At the ωB97M-V//PBE0-D3(BJ) level, the gas-phase reaction Rh(MeCp)(cod) + H2 → RhH(cod) + MeCpH (cod: 1,5-cyclooctadiene) (remark: not checked against measurements; the saddle lies below the separated products; oxidative addition wasn't searched) shows a Δ‡H (one step, 298 K, from separated reactants) of 162.4 kJ/mol, an apparent Gibbs free energy barrier of the single step at 298 K and 1 bar, relative to infinitely separated reactants of 196 kJ/mol, an apparent Gibbs free energy barrier of the single step at 500 K and 1 bar, relative to infinitely separated reactants of 221 kJ/mol and an apparent Gibbs free energy barrier of the single step at 700 K and 1 bar, relative to infinitely separated reactants of 246 kJ/mol.
According to CCSD(T)//PBE0-D3(BJ), the gas-phase reaction SnH3(NiPr2) → SnH3(NHiPr) + propene (remark: not checked against measurements) has a single-step enthalpy barrier at 298 K of 254.6 kJ/mol.
At the ωB97M(2)//PBE0-D3(BJ) level, the gas-phase reaction Pt(MeCp)(CH3)3 → Pt(CH3)2 + cyclo[C(CH3)CH(CH3)CHCHCH] (remark: the same calculation in ωB97M-V missed its lab check on main-group barriers) shows a single-step activation enthalpy at 298 K of 192.0 kJ/mol.
According to rev-vdW-DF2//PBE0-D3(BJ), the gas-phase reaction Al(C2H5)2Cl → AlH(C2H5)Cl + C2H4 (remark: the same calculation in ωB97M-V missed its lab check on main-group barriers) has a single-step activation enthalpy at 298 K of 117.1 kJ/mol.
At the rev-vdW-DF2//PBE0-D3(BJ) level, the gas-phase reaction CH2CCHC(CH2)OH → CH2CCHCCH + H2O (remark: the same calculation in ωB97M-V missed its lab check on main-group barriers) shows a single-step activation enthalpy at 298 K of 267.6 kJ/mol.
At the ωB97M(2)//PBE0-D3(BJ) level, the gas-phase reaction SiF2(CH3)2 → SiF2CH2 + CH4 (remark: the same calculation in ωB97M-V missed its lab check on main-group barriers) shows a single-step activation enthalpy at 298 K of 391.8 kJ/mol.
At the ωB97M-V level, the gas-phase reaction Sc(acac)3 → Sc(CH3C(O)CHC(CH2)O)(acac) + Hacac (Hacac: acetylacetone (enol), acac: acetylacetonate) (remark: this method missed its lab check on main-group barriers; the saddle lies below the separated products) shows a single-step activation enthalpy at 298 K of 178.5 kJ/mol and an activation entropy of an individual reaction step at 298 K and 1 bar of -26 J/(mol K).
At the r2SCAN-D4//ωB97X-D3(BJ) level, the gas-phase abstraction MoO2Cl2 + CH3 → MoO2Cl + CH3Cl (remark: the same calculation in ωB97M-V missed its lab check on activation energies; the saddle lies below the separated products) shows an enthalpic barrier at 298 K from infinitely separated reactants along the doublet reaction path of 43.5 kJ/mol.
At the CCSD(T)//PBE0-D3(BJ) level, the gas-phase reaction LiEt → LiH + C2H4 (remark: not checked against measurements; the saddle lies below the separated products) shows a single-step enthalpy barrier at 298 K of 77.0 kJ/mol.
According to PBE0-D3(BJ), the gas-phase reaction AsH2(NEt2) → AsH3 + EtN=CHMe (remark: not checked against measurements) has a single-step enthalpy barrier at 298 K of 310.9 kJ/mol and a one-step entropy change on activation at 298 K and 1 bar of -11 J/(mol K).
According to PBE0-D3(BJ), the gas-phase reaction Ir(MeCp)(chd) + H2 → IrH(chd) + MeCpH (chd: 1,3-cyclohexadiene) (remark: not checked against measurements; the saddle lies below the separated products; oxidative addition wasn't searched) has a Δ‡H (one step, 298 K, from separated reactants) of 143.5 kJ/mol and an activation entropy ΔS‡ at 298 K and 1 bar, elementary step, referenced to the isolated reactants of -121 J/(mol K).
According to r2SCAN-D4//ωB97X-D3(BJ), the gas-phase protolysis Co(acac)2 + HCl → Co(acac)Cl + Hacac (Hacac: acetylacetone (enol), acac: acetylacetonate) (remark: the same calculation in ωB97M-V missed its lab check on activation energies; the saddle lies below the separated products) has an activation enthalpy ΔH‡ at 298 K (quartet pathway, relative to isolated reactants) of -2.3 kJ/mol.
According to PW6B95-D3(BJ)//ωB97X-D3(BJ), the gas-phase reaction MoOCl4 + HOSiH2OSiH2OH → MoO(OSiH2OSiH2OH)Cl3 + HCl (second reactant: a molecular model of a pair of neighbouring silanols; surface modeled: silica) (remark: not checked against measurements; a proton relay through the neighboring OH wasn't searched, and can be far lower) has a Δ‡H at 298 K (singlet PES, referenced to separated reactants) of -0.2 kJ/mol.
According to ωB97M-V//PBE0-D3(BJ), the gas-phase reaction Al(CH3CH(CH2)CH3)2(Me-amd) → Al(CH3CH(CH2)CH2)(Me-amd) + CH3CH(CH3)CH3 (Me-amd: N,N'-dimethylacetamidinate) (remark: this method missed its lab check on main-group barriers) has a single-step activation enthalpy at 298 K of 243.3 kJ/mol.
According to r2SCAN-D4//PBE0-D3(BJ), the gas-phase reaction AlH(N(CH3)2)2 → AlH2(N(CH3)2) + CH3NCH2 (remark: the same calculation in ωB97M-V missed its lab check on main-group barriers; the saddle lies below the separated products) has a single-step activation enthalpy at 298 K of 162.1 kJ/mol.
At the PBE0-D3(BJ) level, the gas-phase reaction TaEt5 + HF → TaEt4F + C2H6 (remark: not checked against measurements; the reactants first form a complex; the barrier from the reactants' complex may be much higher) shows a Δ‡H (one step, 298 K, from separated reactants) of -6.9 kJ/mol and an activation entropy ΔS‡ at 298 K and 1 bar, elementary step, referenced to the isolated reactants of -154 J/(mol K).
At the PW6B95-D3(BJ)//ωB97X-D3(BJ) level, the gas-phase abstraction MoO2Br2 + CH3 → MoO2Br + CH3Br (remark: the same calculation in ωB97M-V missed its lab check on activation energies; the saddle lies below the separated products) shows an enthalpic barrier at 298 K from infinitely separated reactants along the doublet reaction path of 28.4 kJ/mol.
At the PBE0-D3(BJ)//ωB97X-D3(BJ) level, the gas-phase abstraction SiCl(CH3)3 + SiH3 → Si(CH3)3 + SiH3Cl (remark: the same calculation in ωB97M-V missed its lab check on activation energies) shows an enthalpic barrier at 298 K from infinitely separated reactants along the doublet reaction path of 77.4 kJ/mol.
At the ωB97M(2)//PBE0-D3(BJ) level, the gas-phase reaction GeCl4 + H2S → GeCl3(SH) + HCl (remark: not checked against measurements; the barrier from the reactants' complex may be much higher) shows a Δ‡H (one step, 298 K, from separated reactants) of 137.8 kJ/mol.
At the r2SCAN-D4//PBE0-D3(BJ) level, the gas-phase reaction BMe2(NiPr2) → BHMe2 + iPrN=CMe2 (remark: not checked against measurements) shows a single-step enthalpy barrier at 298 K of 191.7 kJ/mol.
At the ωB97M(2)//ωB97M-V level, the gas-phase reaction Mo(O)HBr3 → MoOBr2 + HBr (remark: not checked against measurements; the program warned about an electronic state; the products need a change of spin) shows a single-step enthalpy barrier at 298 K of 79.6 kJ/mol.
According to ωB97M(2)//PBE0-D3(BJ), the gas-phase reaction SiH2(NMe2)2 + HF → SiH2F(NMe2) + HNMe2 (remark: not checked against measurements; the barrier from the reactants' complex may be much higher) has a Δ‡H (one step, 298 K, from separated reactants) of 3.0 kJ/mol.
According to ωB97M-V//PBE0-D3(BJ), the gas-phase reaction Ta(NtBu)(NMe2)3 → Ta(NtBu)H(NMe2)2 + MeN=CH2 (remark: not checked against measurements) has a single-step enthalpy barrier at 298 K of 186.7 kJ/mol, a one-step Gibbs energy of the transition state relative to the reactants at 298 K and 1 bar of 190 kJ/mol, a one-step Gibbs energy of the transition state relative to the reactants at 500 K and 1 bar of 191 kJ/mol and a one-step Gibbs energy of the transition state relative to the reactants at 700 K and 1 bar of 192 kJ/mol.
According to r2SCAN-D4//PBE0-D3(BJ), the gas-phase reaction Ta(NMe2)5 + NH3 → Ta(NH2)(NMe2)4 + HNMe2 (remark: not checked against measurements; the barrier from the reactants' complex may be much higher) has a Δ‡H (one step, 298 K, from separated reactants) of 16.3 kJ/mol.
At the ωB97M-V//PBE0-D3(BJ) level, the gas-phase reaction GaH2(OEt) → GaH + EtOH (remark: not checked against measurements) shows a single-step enthalpy barrier at 298 K of 234.9 kJ/mol, a one-step Gibbs energy of the transition state relative to the reactants at 298 K and 1 bar of 233 kJ/mol, a one-step Gibbs energy of the transition state relative to the reactants at 500 K and 1 bar of 233 kJ/mol and a one-step Gibbs energy of the transition state relative to the reactants at 700 K and 1 bar of 233 kJ/mol.
At the ωB97M-V//ωB97X-D3(BJ) level, the gas-phase silylation Ta((CH3)3CN)(N(CH3)2)3 + SiH4 → Ta((CH3)3CN)(N(CH3)2)2(SiH3) + HN(CH3)2 (remark: not checked against measurements) shows a Δ‡H at 298 K (singlet PES, referenced to separated reactants) of 123.5 kJ/mol.
According to r2SCAN-D4//ωB97X-D3(BJ), the gas-phase oxidative-addition reaction [Ir(acac)(CO)] + H2O → [IrH(acac)(OH)(CO)] (acac: acetylacetonate) (remark: the same calculation in ωB97M-V missed its lab check on activation energies) has a Δ‡H at 298 K (singlet PES, referenced to separated reactants) of -70.2 kJ/mol.
At the r2SCAN-D4//ωB97X-D3(BJ) level, the addition channel of the gas-phase MoO2I2 + HCl reaction leading to MoO(OH)ClI2 (remark: not checked against measurements; part of the path wasn't followed, so the barrier may be higher) shows a Δ‡H at 298 K (singlet PES, referenced to separated reactants) of 39.7 kJ/mol.
At the optB88-vdW//PBE0-D3(BJ) level, the gas-phase reaction AlH2(iPr-amd) → AlH2(CH3) + CH3CH(CH3)NC(CH3)NCHCH3 (iPr-amd: N,N'-diisopropylacetamidinate) (remark: the same calculation in ωB97M-V missed its lab check on main-group barriers; the saddle lies below the separated products; a bond opens before this saddle, over an unknown barrier) shows a single-step activation enthalpy at 298 K of 202.5 kJ/mol.
According to ωB97M-V//ωB97X-D3(BJ), the gas-phase oxidative-addition reaction [Rh(acac)(CO)] + H2O → [RhH(acac)(OH)(CO)] (acac: acetylacetonate) (remark: this method missed its lab check on activation energies) has a Δ‡H at 298 K (singlet PES, referenced to separated reactants) of 15.4 kJ/mol.
According to ωB97M-V//ωB97X-D3(BJ), the gas-phase reaction CH3CH2OH + cyclo[OSiH2OSiH2OSiH2] → CH3CH2OSiH2OSiH2OSiH2OH (second reactant: a molecular model of a siloxane ring of three Si; surface modeled: silica) (remark: not checked against measurements) has a Δ‡H at 298 K (singlet PES, referenced to separated reactants) of 80.7 kJ/mol.
At the CCSD(T)//PBE0-D3(BJ) level, the gas-phase reaction Hf(tBu)(OMe)3 → HfH(OMe)3 + Me2C=CH2 (remark: not checked against measurements) shows a single-step enthalpy barrier at 298 K of 154.0 kJ/mol.